First-principles data

* Hf4Pb2C3 [P-6m2], no spin: r2SCAN formation enthalpy -0.8 eV/atom
* Bi₃Ga₂RhO₉ [P3̄]: HSE06+D3 formation enthalpy -1.3 eV/atom
* CsRbAg [R3m]: r2SCAN+rVV10 formation enthalpy 0.2 eV/atom
* TaNiPd₂ [I4/mmm]: LDA formation enthalpy -0.5 eV/atom
* Ga₂Se₅ [C2/m]: r2SCAN+rVV10 formation enthalpy -0.5 eV/atom
* Ba2La2As3 [R-3m]: optB86b-vdW formation enthalpy -1.3 eV/atom
* orthorhombic LaVO₃: r2SCAN+U formation enthalpy -3.3 eV/atom
* MgTe [F-43m]: r2SCAN+rVV10 formation enthalpy -1.0 eV/atom; vs measured: MgTe (phase not stated): formation enthalpy -209.3 kJ/mol, or -1.085 eV/atom (298.15 K)